compound  symmetry  case  theory  remark  result
Ti$_{5}$Ge$_{3}$  P6$_{3}$/mcm  -  vdW-DF-cx  -  density of states within about 0.4 eV of the Fermi level 0.749 states/eV per atom
Ti$_{4}$IrAu (110) surface  P4/mmm  8.6 Å film  HSEsol  -  work function 4.1 eV
Ag5Cu4  P31m  (10-10) surface, 4.1 Å film  HSE06  -  work function 4.2 eV
CaMg$_{6}$Y  P4/mmm  -  PBEsol  -  density of states within about 0.4 eV of the Fermi level 0.757 states/eV per atom
TiMoSTe$_{3}$  P3m1  substitutional Ta impurity at the Ti site, 1 in 4  vdW-DF-cx  doubtful: it includes the strain energy of another functional's geometry  substitution energy 0.9 eV
PtAg$_{2}$ (100) surface  P2/m  13.9 Å film  r2SCAN+SOC  -  work function 4.8 eV
ordered Sn$_{0.125}$Ge$_{0.75}$Si$_{0.125}$  I$\bar{4}$  substitutional C impurity at the Ge site (site 3 of 3), 1 in 24  LAK  -  calculated widest gap near the Fermi level 0.476 eV; calculated gap between filled and empty levels 0.476 eV
La2RuPd  Fm-3m  (110) surface, 5.0 Å film  PBEsol  -  density of states within about 0.2 eV of the Fermi level 0.744 states/eV per atom